Calculated properties

Q: What does harmonic transition-state theory on r2SCAN+rVV10//rev-vdW-DF2 give for N2H4(a) → 2 NH2(a) over Ru(10-15) (remark: the same calculation in rev-vdW-DF2 missed its lab check on barriers)?
A: The log10 of the forward rate constant in s⁻¹ (200 °C) is 9.9, the log10 of the forward rate constant in s⁻¹ (300 °C) is 10.6, the log10 of the forward rate constant in s⁻¹ (400 °C) is 11.0, the log10 of the backward rate constant in s⁻¹ (300 °C, per site at unit coverages) is -12.7 and the log10 of the reaction probability per collision from the gas (300 °C) is 0.0.

Task: estimate the harmonic transition-state theory on r2SCAN+rVV10//rev-vdW-DF2 result for Mo(CH3C(CH2)(CH3)N)((CH3)3CN)(ads) → Mo((CH3)3CN)(ads) + CH3C(CH2)(CH3)N(ads) on Mo(110) (remark: the same calculation in rev-vdW-DF2 missed its lab check on barriers; a ligand is bound by another atom than usual; the saddle has no imaginary mode on a rigid slab; the barrier may be too low, as DFT didn't follow the whole path).
Answer: log10 of the forward rate constant in s⁻¹ (200 °C) 3.4, log10 of the forward rate constant in s⁻¹ (300 °C) 5.2 and log10 of the forward rate constant in s⁻¹ (400 °C) 6.4